Simulation summary

Within r²SCAN molecular dynamics, the recoil ejection of Si from the surface of α-cristobalite SiO2(101) with 4.9 F per nm² (kick along the outward normal to the Si atom, which has 4 Si-O bonds to the surface and lies 2.44 Å below the highest atom, 1.63 nm² cell at 0 K, one trajectory after a recoil of 32.23 eV) is found to have a restoring force on the silicon atom at t = 34.25 fs of 4.00 eV/Å, a restoring force on the silicon atom at t = 42.48 fs of 2.43 eV/Å, a restoring force on the silicon atom at t = 50.21 fs of 1.73 eV/Å, a restoring force on the silicon atom at t = 60.47 fs of 0.91 eV/Å and a restoring force on the silicon atom at t = 71.51 fs of 0.47 eV/Å.